Calculated properties

## KIr4Al3As in #129
r2SCAN+rVV10 results
magnetic moment per atom: 0.00 μ_B/atom

## LaIr2Al9 in #191
DFT-r2SCAN results
magnetic moment per atom: 0.00 μ_B/atom

## Ag16Cd8RuSi7Se24S8 in #8
HSEsol results
magnetic moment per atom: 0.00 μ_B/atom

## Tl2WO6 in Pbcn
DFT-r2SCAN results
magnetic moment per atom: 0.00 μ_B/atom

## HgSe in #6
r2SCAN+rVV10 results
magnetic moment per atom: 0.00 μ_B/atom

## TiMo2O7F2 in C2/c
HSE06+D3 results
magnetic moment per atom: 0.00 μ_B/atom

## Hf4NbC4N in #44
DFT-r2SCAN results
magnetic moment per atom: 0.00 μ_B/atom

## Ag7Bi8As9 in #11
r2SCAN+rVV10 results
magnetic moment per atom: 0.00 μ_B/atom

## Cs5BaPd9Se12 in Cmme
DFT-r2SCAN results
remark: the magnetic order is undecided
magnetic moment per atom: 0.00 μ_B/atom

## K5In4Br9 in #139
r2SCAN+rVV10 results
magnetic moment per atom: 0.00 μ_B/atom

## Tl3AsO4 in P63
DFT-HSE06 results
magnetic moment per atom: 0.00 μ_B/atom

## CsTi3Bi4Se in P6/mmm
r2SCAN+rVV10 results
remark: the magnetic order is undecided
magnetic moment per atom: 0.02 μ_B/atom